Calculated properties

With r2SCAN+rVV10, we obtain for MoSn$_{4}$Cd$_{6}$Ag$_{12}$SiTe$_{12}$Se$_{12}$ (C2) a B$_{0}$ of 48 GPa. Calculations on Ni$_{6}$AcLa$_{2}$B$_{6}$C$_{3}$ (Immm) with r2SCAN meta-GGA yield a volume per atom of 11.9 Å^3/atom.